formula	space group	system	method	remark	result
Bi₃SbSe₆	R3̄m, #166	-	PBE+D3(BJ)	-	atomic volume 27.7 Å^3/atom
W₅GeSi₂	Ima2, #46	-	vdW-DF2	-	calculated VBM–CBM gap 0.00 eV
Cr₂OTeI₂	Pmm2, #25	-	TPSS	-	DOS within ~0.2 eV of EF 0.482 states/eV per atom; spin polarisation in the vicinity of the Fermi level 87.12 %; maximum local spin moment 3.355 μ_B
Re₂KS₆	Fd3̄m, #227	-	GGA-PBE	-	theoretical density 4.305 g/cm3; mean nearest-neighbour (NN) spacing 2.501 angstrom; unit-cell edge length a 12.30 angstrom; avg. NN distance at the Re site (6 neighbors) 2.348 angstrom
Mo₃NbN₄	P2/m, #10	-	WC	-	ΔEf -0.97 eV/atom
magnesium orthogermanate	P3̄m1, #164	biaxial ε∥ = +0.5%, (0001) plane	r2SCAN meta-GGA	-	directional harmonic mean hole mass ⟨1/mh*⟩⁻¹ 4.414 m_e
PtFeB₂	Pmc2₁, #26	-	TPSS	doubtful: the average over energy may be far from the value at the Fermi level itself, and can even change the other way	DOS within ~0.2 eV of EF 0.395 states/eV per atom
Hf2ZrSiO8	Cmmm	-	LAK	-	directional harmonic mean hole mass ⟨1/mh*⟩⁻¹ 2.289 m_e